{"formula": "Ge dangling bond bonded to two Si atoms and one Ge atom near the interface between SiO2 and fully relaxed Si0.5Ge0.5(001)", "case": "1.4 Å into the Si0.5Ge0.5 from interface 1, total charge 0, reaction: Ge• + HF → Ge-F + H", "xc": "r²SCAN+rVV10 + transition-state theory with a kT/h prefactor", "remark": "one path at one site in one model; the released atom ends up bonded, not free; not checked against measurements", "log10 of the forward rate constant (s⁻¹) from the ZPE-corrected barrier at 125 °C": -6.2, "log10 of the forward rate constant (s⁻¹) from the ZPE-corrected barrier at 400 °C": 1.8, "log10 of the backward rate constant in s⁻¹, including ZPE correction, at 125 °C": -0.9, "log10 of the backward rate constant in s⁻¹, including ZPE correction, at 400 °C": 5.0}
{"formula": "elementary step (CH3)2NNH2* → N(CH3)2* + NH2* over Ir(111) in the presence of 7.8 preadsorbed NH species per nm²", "case": "1.03 nm² of surface per periodic cell", "xc": "optB88-vdW//rev-vdW-DF2", "remark": "the same calculation in rev-vdW-DF2 missed its lab check on clean surfaces' barriers; the layer has a lower arrangement that the search missed", "activation energy from the adsorbed reactant [eV]": 0.79}
{"formula": "amorphous In-Ga-Zn oxide (In:Ga:Zn = 1:4:1)", "case": "Zn atom (with a share of the trapped electrons; neighbours O at 1.90, 1.96 and 2.10 Å; nearest metal In at 2.61 Å; 3.37 Å from the defect) at interstitial H (charge -1; as a hydroxyl; nearest metals Ga at 2.2 Å, Ga at 2.7 Å, Ga at 2.7 Å, Ga at 2.8 Å and In at 3.0 Å)", "xc": "DFT (r2SCAN)", "remark": "a learned potential made the glass; metals trap two of the electrons, and in HSE06 such forms are almost never as stable as charge +1; includes a lasting rearrangement of the glass", "Δns in the atomic sphere relative to the same atom without the defect": 0.08}
{"formula": "tantalum trialuminide", "sg": "I4/mmm", "case": "cleavage along the (101) plane, D0₂₂, stepped cut, in-plane cell 5.04 Å × 7.40 Å at 73°", "xc": "PBEsol on rescaled r²SCAN geometries", "remark": "not checked against measurements; may be of another magnetic state", "relaxed W_sep (two-surface total, lowest-energy r2SCAN geometry found) [J/m²]": 4.13}